formula, symmetry, method, result
monoclinic Bi4Pd5, No. 12, DFT (r2SCAN), real part of the dielectric constant at a wavelength of 633 nm -6.9; imaginary part of the dielectric function at 633 nm 25
ZnGa3ON3, P1, r2SCAN shifted to the HSE06 gap, "n(589 nm) nearly ⊥ bc 2.24; 589 nm refractive index along an indicatrix axis inclined at 6° to b 2.24; refractive index (589 nm, 3° from c) 2.26"